A (100) slab of Te2SeO7 (space group Pmn2_1) (top layer O (out of TeO), then Te (out of TeO), O, SeO3, O, TeO, TeO and O, from the bulk band edges) was studied in DFT-HSE06, where its electron affinity equals 3.09 eV.